DFT results

According to mTASK, the (001) surface of RhSbS (P213) (9.0 Å film) has an electron affinity of 4.17 eV.

At the r2SCAN level, the (100) face of KNa2VO4 (No. 121) (film 14.3 angstroms in thickness) shows an electron affinity of 2.60 eV.

According to HSE06, the (100) surface of BaPb2F5I (P4/nmm) (9.0 Å film) has an electron affinity of 3.10 eV.

According to r2SCAN, the (100) surface of BeAg2SnS4 (I-42m) (10.5 Å film) has an electron affinity of 4.49 eV.

According to LDA, a nanosheet of PbI2 (plumbous iodide) (No. 156) (2-layer-thick film) has an electron affinity of 4.20 eV.

According to r2SCAN+rVV10, the (10-11) surface of Y2Se3 (R-3c) (8.8 Å film) has an electron affinity of 4.30 eV.

According to r2SCAN, the (100) face of Pb4S2SeTe (No. 12) (film 21.1 angstroms in thickness) has an electron affinity of 4.31 eV.

At the HSE06 level, the (100) face of AgInGeO4 (No. 82) (film 10.8 angstroms in thickness) shows an electron affinity of 5.89 eV.

At the PBEsol level, a (11-20) film of ZnAlPS (about 13 Å thick (on the ordered crystal's own axes)) shows an electron affinity of 4.15 eV.

At the r2SCAN level, the (100) face of Ga2AlSb3 (No. 36) (film 6.5 angstroms in thickness) shows an electron affinity of 4.36 eV.

At the PBEsol level, the (110) face of Ge3C2 (No. 44) (film 11.4 angstroms in thickness) shows an electron affinity of 4.43 eV.

According to PBEsol, the (010) surface of UAg2Tl2Se4 (C2/m) (4.2 Å film) has an electron affinity of 4.61 eV.

At the mTASK level, a nanosheet of Pt3SeS5 (No. 8) (layer count 1) (remark: doubtful) shows an electron affinity of 3.85 eV.

According to r2SCAN-L, a nanosheet of ordered HfS1.5Te0.5 (No. 12) (layer count 1) (remark: doubtful) has an electron affinity of 4.89 eV.

At the r2SCAN level, the (001) face of TlPO3 (thallium(I) metaphosphate) (No. 14) (film 12.1 angstroms in thickness) shows an electron affinity of 2.37 eV.

At the r2SCAN level, the neutral Va_Sc defect in a sheet of ScInS3 (20-atom host supercell) (remark: doubtful: the cell, or its vacuum, may be too small for this result) shows an electron affinity of 5.81 eV.

According to r2SCAN+D3(BJ), a nanosheet of Mo2S2SeTe (No. 12) (2-layer-thick film) has an electron affinity of 4.45 eV.

At the PBEsol level, the (001) surface of Ge3Si (P21/m) (13.0 Å film, hydrogen-capped) shows an electron affinity of 3.89 eV.

At the r2SCAN+D3(BJ) level, a nanosheet of In3GaSe3S (No. 26) (2-layer-thick film) (remark: doubtful) shows an electron affinity of 4.44 eV.

At the HSE06 level, the Nb_Mo defect in a sheet of ZnMoF6 (1/4 substitution) shows an electron affinity of 5.90 eV.

At the LDA level, the (010) face of ordered PbSe0.5Te0.5 (No. 12) (film 17.8 angstroms in thickness) shows an electron affinity of 4.27 eV.

At the r2SCAN+D4 level, the (11-20) face of RbGaSbH (No. 156) (film 6.5 angstroms in thickness) shows an electron affinity of 2.56 eV.

At the r2SCAN level, the (001) face of SrTeO4 (strontium tellurate) (No. 13) (film 10.6 angstroms in thickness) shows an electron affinity of 3.75 eV.

According to PBEsol+D3, the (11-20) face of BaCu2Se2 (No. 164) (film 4.2 angstroms in thickness) has an electron affinity of 2.44 eV.

At the HSE12 level, a nanosheet of SnWMoS6 (remark: doubtful: the k-mesh, or the interpolation on it, may be too coarse) shows an electron affinity of 5.19 eV.

According to HSEsol, the (110) face of BaScAuTe3 (No. 11) (film 11.5 angstroms in thickness) has an electron affinity of 3.14 eV.

According to HSE12, the (010) face of Y2ScAlO6 (No. 14) (film 8.3 angstroms in thickness) has an electron affinity of 2.00 eV.

At the SOGGA level, a nanosheet of MgV2O2F8 shows an electron affinity of 6.25 eV.

According to rev-vdW-DF2, a nanosheet of HfSn4SSe9 (No. 8) (2-layer-thick film) (remark: doubtful) has an electron affinity of 5.64 eV.

At the HISS level, the (100) face of Mg2AgGaSe4 (No. 121) (film 14.9 angstroms in thickness) shows an electron affinity of 4.61 eV.

At the HSE06 level, a nanosheet of WMoSeTe3 (remark: doubtful) shows an electron affinity of 3.85 eV.

According to r2SCAN, the (010) surface of Rb2HOBr (P21/m) (8.8 Å film) has an electron affinity of 1.05 eV.